MnTi(PO₄)₂ (space group No. 11) (temperature: 300 K) was studied in r2SCAN+U, where its frequency ω at which the normalized cumulative κ_L of 100 nm grains reaches 50% equals 80 cm-1 and its frequency ω at which the normalized cumulative κ_L of 100 nm grains reaches 90% equals 257 cm-1. CdIn₄Sb₄Se (space group No. 160) (temperature: 600 K) was studied in r2SCAN+rVV10, where its frequency ω at which the normalized cumulative κ_L of 100 nm grains reaches 50% equals 37 cm-1 and its frequency ω at which the normalized cumulative κ_L of 100 nm grains reaches 90% equals 88 cm-1. Within r2SCAN, KLiS (space group No. 129) (temperature: 600 K) is found to have a frequency ω at which the normalized cumulative κ_L of 100 nm grains reaches 50% of 75 cm-1 and a frequency ω at which the normalized cumulative κ_L of 100 nm grains reaches 90% of 184 cm-1. Within r2SCAN+U+rVV10, CdCl2-type nickel(II) chloride (temperature: 600 K) is found to have a frequency ω at which the normalized cumulative κ_L of 100 nm grains reaches 50% of 99 cm-1 and a frequency ω at which the normalized cumulative κ_L of 100 nm grains reaches 90% of 170 cm-1. Sr₂Bi₂O₂Se₃ (space group No. 12) (temperature: 300 K) was studied in r2SCAN, where its frequency ω at which the normalized cumulative κ_L of 100 nm grains reaches 50% equals 50 cm-1 and its frequency ω at which the normalized cumulative κ_L of 100 nm grains reaches 90% equals 326 cm-1. Within r2SCAN, BiRh₃O₆ (space group No. 65) (temperature: 300 K) is found to have a frequency ω at which the normalized cumulative κ_L of 100 nm grains reaches 50% of 130 cm-1 and a frequency ω at which the normalized cumulative κ_L of 100 nm grains reaches 90% of 269 cm-1. Ca8P5Cl (space group I-4) (at 300 K) was studied in r2SCAN, where its frequency ω at which the normalized cumulative κ_L of 100 nm grains reaches 50% equals 71 cm-1 and its frequency ω at which the normalized cumulative κ_L of 100 nm grains reaches 90% equals 228 cm-1. SrInAsO (space group No. 186) (temperature: 300 K) was studied in r2SCAN, where its frequency ω at which the normalized cumulative κ_L of 100 nm grains reaches 50% equals 65 cm-1 and its frequency ω at which the normalized cumulative κ_L of 100 nm grains reaches 90% equals 135 cm-1. Cu₂CdGeTeS₃ (space group No. 8) (temperature: 300 K) was studied in r2SCAN, where its frequency ω at which the normalized cumulative κ_L of 100 nm grains reaches 50% equals 40 cm-1 and its frequency ω at which the normalized cumulative κ_L of 100 nm grains reaches 90% equals 81 cm-1. LiLaS₂ (space group No. 14) (temperature: 300 K) was studied in r2SCAN, where its frequency ω at which the normalized cumulative κ_L of 100 nm grains reaches 50% equals 49 cm-1 and its frequency ω at which the normalized cumulative κ_L of 100 nm grains reaches 90% equals 111 cm-1. Within r2SCAN+rVV10, rock-salt strontium telluride (temperature: 300 K) is found to have a frequency ω at which the normalized cumulative κ_L of 100 nm grains reaches 50% of 69 cm-1 and a frequency ω at which the normalized cumulative κ_L of 100 nm grains reaches 90% of 105 cm-1. Within r2SCAN+rVV10, RhTe₆I₃ (space group No. 167) (temperature: 300 K) is found to have a frequency ω at which the normalized cumulative κ_L of 100 nm grains reaches 50% of 38 cm-1 and a frequency ω at which the normalized cumulative κ_L of 100 nm grains reaches 90% of 128 cm-1. Within r2SCAN, ThTi2O6 (space group C2/c) (at 600 K) is found to have a frequency ω at which the normalized cumulative κ_L of 100 nm grains reaches 50% of 65 cm-1 and a frequency ω at which the normalized cumulative κ_L of 100 nm grains reaches 90% of 336 cm-1. β-gallium oxyhydroxide (temperature: 600 K) was studied in r2SCAN, where its frequency ω at which the normalized cumulative κ_L of 100 nm grains reaches 50% equals 127 cm-1 and its frequency ω at which the normalized cumulative κ_L of 100 nm grains reaches 90% equals 360 cm-1. Within r2SCAN+U, V₃Si₂O₈ (space group No. 7) (temperature: 600 K) is found to have a frequency ω at which the normalized cumulative κ_L of 100 nm grains reaches 50% of 105 cm-1 and a frequency ω at which the normalized cumulative κ_L of 100 nm grains reaches 90% of 249 cm-1. Within r2SCAN+rVV10, vacancy-ordered double perovskite cesium hexachlorozirconate (temperature: 300 K) is found to have a frequency ω at which the normalized cumulative κ_L of 100 nm grains reaches 50% of 30 cm-1 and a frequency ω at which the normalized cumulative κ_L of 100 nm grains reaches 90% of 107 cm-1. Within r2SCAN, Ca3BN3 (space group P63/m) (at 600 K) is found to have a frequency ω at which the normalized cumulative κ_L of 100 nm grains reaches 50% of 106 cm-1 and a frequency ω at which the normalized cumulative κ_L of 100 nm grains reaches 90% of 272 cm-1. Cu₂MoSe₄ (space group No. 121) (temperature: 600 K) was studied in r2SCAN+rVV10, where its frequency ω at which the normalized cumulative κ_L of 100 nm grains reaches 50% equals 48 cm-1 and its frequency ω at which the normalized cumulative κ_L of 100 nm grains reaches 90% equals 99 cm-1. sarcopside Fe3(PO4)2 (space group P21/c) (at 300 K) was studied in r2SCAN+U, where its frequency ω at which the normalized cumulative κ_L of 100 nm grains reaches 50% equals 76 cm-1 and its frequency ω at which the normalized cumulative κ_L of 100 nm grains reaches 90% equals 189 cm-1. BaLaSi₄N₇ (space group No. 186) (temperature: 300 K) was studied in r2SCAN, where its frequency ω at which the normalized cumulative κ_L of 100 nm grains reaches 50% equals 76 cm-1 and its frequency ω at which the normalized cumulative κ_L of 100 nm grains reaches 90% equals 429 cm-1. SrSi2-type barium disilicide (temperature: 300 K) was studied in r2SCAN, where its frequency ω at which the normalized cumulative κ_L of 100 nm grains reaches 50% equals 56 cm-1 and its frequency ω at which the normalized cumulative κ_L of 100 nm grains reaches 90% equals 196 cm-1. KNa₂BO₃ (space group No. 59) (temperature: 300 K) was studied in r2SCAN, where its frequency ω at which the normalized cumulative κ_L of 100 nm grains reaches 50% equals 76 cm-1 and its frequency ω at which the normalized cumulative κ_L of 100 nm grains reaches 90% equals 227 cm-1. Within r2SCAN, AgMgP2O7 (space group C2) (at 300 K) is found to have a frequency ω at which the normalized cumulative κ_L of 100 nm grains reaches 50% of 94 cm-1 and a frequency ω at which the normalized cumulative κ_L of 100 nm grains reaches 90% of 292 cm-1. PuF5 (space group I4/m) (at 300 K) was studied in r2SCAN+rVV10, where its frequency ω at which the normalized cumulative κ_L of 100 nm grains reaches 50% equals 46 cm-1 and its frequency ω at which the normalized cumulative κ_L of 100 nm grains reaches 90% equals 428 cm-1.